DFT results

Formula, Space group, Functional, Result
Ca2Mg2GeSi, P4mm, r²SCAN shifted to the HSE06 gap, refractive index n (λ → ∞) 3.91; high-frequency relative permittivity 15.3; RI at 589 nm 5.43; static electronic birefringence 0.146; birefringence at a wavelength of 589 nm 0.308; photon energy at which the direct absorption coefficient reaches 1 μm⁻¹ 0.61 eV
UNa5O5, C2/m, r²SCAN+U shifted to the HSE06 gap, refractive index n (λ → ∞) 1.74; high-frequency relative permittivity 3.04; RI at 589 nm 1.78; static electronic birefringence 0.045; birefringence at a wavelength of 589 nm 0.045; Abbe coefficient 29
NpCs3Br6, P21/c, r²SCAN+rVV10 shifted to the HSE06 gap, refractive index n (λ → ∞) 1.65; high-frequency relative permittivity 2.73; RI at 589 nm 1.68; static electronic birefringence 0.020; birefringence at a wavelength of 589 nm 0.023; Abbe coefficient 40
Am2Ge2O7, Fd-3m, r²SCAN shifted to the HSE06 gap, refractive index n (λ → ∞) 2.28; high-frequency relative permittivity 5.22; RI at 589 nm 2.80; photon energy at which the direct absorption coefficient reaches 1 μm⁻¹ 2.07 eV; calculated offset of the absorption onset above the band gap 0.00 eV; photon energy at which the direct absorption coefficient reaches 10 μm⁻¹ 2.35 eV